Calculated properties

* amorphous phase of In-Ga-Zn-O with 5:1:3 cation stoichiometry, O atom (bonded to 2 In and 1 Zn at 2.00 to 2.20 Å), defect-free, quenched sample 6: r²SCAN with semicore states (remark: such values missed their lab check; a learned potential made the glass) quadrupole coupling C_Q of ¹⁷O 3.02 MHz
* cluster of 2 cobalt atoms on a silanized, (101)-oriented α-cristobalite SiO$_2$ substrate with 2.4 trimethylsilyloxy and 2.4 OH groups per square nanometre, lowest flat-lying form: r²SCAN+rVV10 (remark: an atom lies within the surface) shortest Co-Co distance within the cluster 2.20 Å, shortest distance to a surface H atom 2.06 Å, net Bader charge on the cluster 0.20 e, net Hirshfeld spin moment on the cluster 4.0 μB, adhesion energy against the free cluster frozen in this shape (positive if bound) 1.48 eV
* zinc blende Zn0.67Mg0.33O with S on 8.33% of the anion sites, stress-free, one quasi-random Zn32Mg16O44S4 cell: HSE06 on r²SCAN+rVV10 geometries (remark: this method missed its lab check) calculated band gap (counting any defect levels) 2.82 eV
* (Si, Ti):HfO$_2$, antipolar orthorhombic Pbca, Si/(all cations) = 3.12%, Ti/(all cations) = 3.12%, stress-free, one quasi-random Hf30SiTiO64 cell: LDA (remark: not checked against measurements) energy relative to the polar Pca21 phase -7.4 meV per formula unit